We ran DFT-r2SCAN on a neutral Ge vacancy defect (Vac_Ge) (site 1 of 2) in tetragonal Si4CGe3 [P-4m2] (relative to the pure elements, supercell of 64 atoms) and found that its formation energy is 1.97 eV.

We ran DFT-r2SCAN on a neutral Pd antisite on the Hf site (Pd_Hf) (6-fold site) in monoclinic Hf3Pt2PdZnIn2 [Cm] (relative to the pure elements, supercell of 27 atoms) (remark: doubtful: a label or description may not fit the structure that was computed) and found that its formation energy is 1.64 eV.

We ran DFT (LDA) on a neutral Ga vacancy defect (Vac_Ga) (site 2 of 3) in monoclinic Ga3Al2N2P3 [Cm] (relative to the pure elements, supercell of 30 atoms) (remark: doubtful: it includes the strain energy of another functional's geometry) and found that its formation energy is 4.42 eV.

We ran DFT-PBEsol on a neutral S vacancy defect (Vac_S) (site 1 of 2) in tetragonal ordered CdS0.75Te0.25 [P-4m2] (relative to the pure elements, supercell of 32 atoms) and found that its formation energy is 2.81 eV.

When neutral Li at an interstitial site (Li_i) in monoclinic ordered Ga1.5Al0.5NAs [Pm] (relative to the pure elements, supercell of 32 atoms) is calculated with DFT-HSE06 (remark: doubtful: it includes the strain energy of another functional's geometry), the formation energy is -0.73 eV.

We ran DFT-PBEsol on a neutral Y vacancy (site 1 of 2) in Y3TaPt12 [P4/mmm] (32-atom cell, from the pure elements) and found that its formation energy is 5.90 eV.

We ran DFT-PBEsol on neutral O at an interstitial site (O_i) in rhombohedral Bi2Se3 [R-3c] (30-atom supercell, Se-rich conditions) and found that its formation energy is -0.52 eV.

We ran DFT-HSE06 on a neutral Pb-on-Te antisite (next to 6 Pb) in Pb4SnZnTe6 [P1] (36-atom cell, from the pure elements) (remark: doubtful: it includes the strain energy of another functional's geometry) and found that its formation energy is 2.44 eV.